| Crystal | Space group | System | Functional | Calculated band gap [eV] |
|---|---|---|---|---|
| monoclinic IrSnSe (100) | P2₁/c | 11.8 Å thick layer | N12-SX | 0.6 |
| WSTe | Pmma | sheet, 1 layer | HSE12 | 2.0 |